DFT results

OH-terminated m-HfO2(-111) (terminal OH: 2.3 nm⁻², bridging OH: 2.3 nm⁻²), O atom (in C4FeO4; bonded to C; one of 2 alike) of the adsorbed product of the step Fe(CO)5 → Fe(CO)4* + CO, coverage 0.76 per nm² / r2SCAN+rVV10 (remark: the product may have lower forms) / bond length O-C: 1.14 Å / height above the adsorbate-free surface's top heavy atom: 3.5 Å
ordered Hf0.5Zr0.5O2 in Pc, #7, pair made of Mg at the Hf position and C at the O position, polar orthorhombic phase, Hf and Zr in alternate (001) planes, charge +1, spin 1/2, on the O site with 2 Hf and 1 Zr at a mean 2.11 Å, about C1 symmetry, nucleus: O with 1 C at 1.38 Å, 1 Mg at 2.12 Å, 1 Zr at 2.31 Å and 1 Hf at 2.67 Å, 1.38 Å from the atom with the most spin / r2SCAN on HSE06 geometries (remark: this charge is never the stable one) / quadrupole coupling eQVzz/h of ¹⁷O: -7.40 MHz / net spin on the atom (in its Voronoi cell): 0.106 electrons
Q³ α-cristobalite SiO2(101) surface (4.9 SiOH nm⁻²), band of the Si-O stretch of OH bonded to Hf and Si (one mode per cell) at the reacting site after the step Hf-O-H* + InMe3 → Hf-O-InMe2* + CH4 (earlier: HfCl4 binds at O-H and loses Cl as HCl, then H2O replaces the grafted group's Cl with OH, releasing HCl (three times)), 1.6 nm² cell / r2SCAN+rVV10 (remark: such values missed their lab check in r2SCAN+rVV10; the product may have lower forms) / harmonic wavenumber: 861 cm-1 / harmonic wavenumber with D in place of H: 866 cm-1
Si-site P complexed with H in the vicinity of the Si(001)–Si4O5N2 interface, 1.0 Å into the Si from interface 1 / DFT-HSE06 (remark: one site in one model) / net spin moment (charge state +1): 1 μB / largest Hirshfeld spin of one atom, on P (charge state +1): 0.51 μB